{"compound": "AgCrTeF2", "space_group": "P2/m, no. 10", "system": "F-site S (SF), substitution level 1/12", "method": "PBEsol+DMFT", "largest lasting magnetic moment of any d shell in the paramagnetic regime [μB]": 3.544, "max. instantaneous d moment [μB]": 3.635}
{"compound": "Pt2AgTe3 (0001) surface", "space_group": "P-3m1, no. 164", "system": "10.3 Å thin film", "method": "DFT-PBEsol", "surface energy [J/m^2]": 0.23}
{"compound": "Zn3Se2S", "space_group": "I-4m2, no. 119", "method": "hybrid DFT (HSE06)", "computed bandgap [eV]": 2.71}
{"compound": "ScAlN2", "space_group": "P2/m, no. 10", "system": "Al-site Hg (HgAl) (site 1 of 3), substitution level 1/8", "method": "DFT-PBEsol", "computed widest DOS gap near the Fermi level E_F [eV]": 0.778, "computed energy separation between the highest filled and lowest empty states [eV]": 0.000}
{"compound": "Zr4Cu4SiGe3As4", "space_group": "I-42m", "method": "DFT-PBEsol", "alloy formation enthalpy from the P4/nmm parent compounds ZrCuGeAs and ZrCuSiAs [meV atom⁻¹]": 1.884}
{"compound": "HfTiCu (110) surface", "space_group": "P4/nmm, no. 129", "system": "4.3 Å thin film", "method": "DFT (LDA)", "DOS within ~0.2 eV of E_F [states/eV per atom]": 1.643}
{"compound": "Ti2Ni", "space_group": "Fd-3m, no. 227", "system": "Ti-site Lu (LuTi) (14-fold site), substitution level 1/16", "method": "r2SCAN+rVV10", "substitution energy E_sub [eV]": 0.47}
{"compound": "AgCu7 (100) surface", "space_group": "I4/mmm, no. 139", "system": "3.7 Å thin film", "method": "DFT (r2SCAN)", "surface energy [J/m^2]": 1.55}
{"compound": "Co3PdNi3", "space_group": "I4mm, no. 107", "system": "neutral Ni vacancy (VNi) (next to 8 Co and 4 Ni), periodic cell with 35 atoms", "method": "DFT (r2SCAN)", "DOS within ~0.4 eV of E_F [states/eV per atom]": 0.980, "electron spin polarization in an energy window around E_F [%]": -70.21, "net spin magnetization integrated over the cell [μB]": 40.52, "maximum atom-resolved spin moment [μB]": 2.113}
{"compound": "Ag2HgGeSe2Te2 (110) surface", "space_group": "Fmm2, no. 42", "system": "12.3 Å thin film", "method": "r2SCAN+rVV10", "remark": "doubtful: the cells may differ in a second way, such as a distortion that only some of them made, so their differences needn't come from the stated change", "electron affinity [eV]": 4.83}
{"compound": "SrNi2Si2", "space_group": "I4/mmm, no. 139", "system": "neutral Sr vacancy (VSr), relative to the pure elements, supercell of 25 atoms", "method": "DFT (r2SCAN)", "formation energy E_f [eV]": 3.64}
{"compound": "AgAlO2 (silver aluminium oxide)", "space_group": "I-42d, no. 122", "system": "(110)-oriented surface, 8.7 Å thin film", "method": "hybrid DFT (HSE06)", "computed bandgap [eV]": 2.56, "measured": "bulk AgAlO2 (orthorhombic β, Pna21): band gap 2.95 eV"}
{"compound": "anticotunnite dilithium oxide (001) surface", "system": "8.7 Å thin film", "method": "HSE12s", "ionization energy [eV]": 4.87}
{"compound": "ZrTi2NbN4", "space_group": "P4mm, no. 99", "system": "Ti-site Hf (HfTi) (site 1 of 2), substitution level 1/8", "method": "hybrid DFT (HSE06)", "substitution energy E_sub [eV]": 0.15}
{"compound": "Ir2PdSi2", "space_group": "P4/mbm", "method": "r2SCAN+SOC", "enthalpy of formation [eV/atom]": -0.55}
{"compound": "Ba4PBiO", "space_group": "I4mm", "method": "DFT-PBEsol", "mean atomic volume [Å³/atom]": 33.8}